Simulation summary

When BeCo₂Si (space group Fm-3m) is calculated with r2SCAN, the maximum local moment m_max is 0.39 Bohr magnetons, the volume magnetization μ_0M is 0.00 T, the magnitude of the spin polarization at the Fermi level is 0.0 % and the min(E_non-FM) − E_FM is -9.9 meV per magnetic atom.